Computed values

ordered Sr0.5Ca0.5 (space group #187) by r2SCAN+rVV10 → work of adhesion to a (0001) sapphire substrate from r2SCAN with rVV10 dispersion 1.70 J m⁻², r2SCAN+rVV10 ratio of work of adhesion on sapphire(0001) to work of cohesion 1.7
intermetallic SrPt2Bi2 (space group #11) by r2SCAN+rVV10 → work of adhesion to a (0001) sapphire substrate from r2SCAN with rVV10 dispersion 1.23 J m⁻², excess energy of the interface with α-alumina(0001) at the r²SCAN+rVV10 level 1.68 J m⁻², r2SCAN+rVV10 ratio of work of adhesion on sapphire(0001) to work of cohesion 0.78
intermetallic Sr2LaAu6 (space group #191) by r2SCAN+rVV10 → work of adhesion to a (0001) sapphire substrate from r2SCAN with rVV10 dispersion 2.20 J m⁻², r2SCAN+rVV10 ratio of work of adhesion on sapphire(0001) to work of cohesion 1.02
SrPd2P2 (strontium palladium phosphide) (space group #139) by r2SCAN+rVV10 → work of adhesion to a (0001) sapphire substrate from r2SCAN with rVV10 dispersion 1.31 J m⁻², excess energy of the interface with α-alumina(0001) at the r²SCAN+rVV10 level 1.78 J m⁻², r2SCAN+rVV10 ratio of work of adhesion on sapphire(0001) to work of cohesion 0.68
Cu2SnTe3 (space group Imm2), partner: sapphire(0001), face: (1 0 1) by r2SCAN+rVV10 → work of adhesion to a (0001) sapphire substrate from r2SCAN with rVV10 dispersion 0.43 J m⁻²